| formula | space group | system | method | remark | surface energy per unit area [J m⁻²] |
|---|---|---|---|---|---|
| MoCo5 | P-62m | (10-10) surface, 7.5 Å film | r²SCAN | - | 2.6 |
| tetragonal K<sub>3</sub>NiO<sub>2</sub> | P4<sub>2</sub>/mnm | (100) surface, 6.0 Å thick film | PET-OMat-S (machine-learned potential) | - | 0.5 |
| Cs2IrFCl5 | I4mm | (100) surface, 14.2 Å film | r2SCAN+D3(BJ) | - | 0.2 |
| tetragonal MgTaRh<sub>2</sub> | P4/mmm | (110) surface, 4.3 Å thick film | PBEsol+SOC | - | 1.9 |
| TiIn | Pmma | (001) surface, 10.2 Å film | PET-OMat-S (machine-learned potential) | - | 0.9 |
| Ta4Mo | I4/m | (100) surface, 18.2 Å film | OFR2 | doubtful: it includes the strain energy of another functional's geometry | 3.0 |
| trigonal KGeO<sub>6</sub>I | P312 | (11-20) surface, 10.1 Å thick film | r²SCAN | - | 1.0 |
| orthorhombic Ga<sub>3</sub>N<sub>2</sub>P | Imm2 | (100) surface, 8.5 Å thick film | HSE | - | 1.0 |
| monoclinic Cd<sub>2</sub>Zn<sub>3</sub>SSe<sub>4</sub> | C2 | (100) surface, 13.7 Å thick film | HISS | doubtful: it includes the strain energy of another functional's geometry | 0.8 |
| Ta5W4Pt | P4/mmm | (110) surface, 6.9 Å film | r²SCAN | - | 2.9 |
| orthorhombic Ti<sub>3</sub>Rh | Cmcm | (001) surface, 13.1 Å thick film | r2SCAN+SOC | doubtful: it includes the strain energy of another functional's geometry | 2.2 |
| trigonal CdSb<sub>2</sub> | P-3m1 | (0001) surface, 11.0 Å thick film | DFT-LDA | doubtful: it includes the strain energy of another functional's geometry | 1.1 |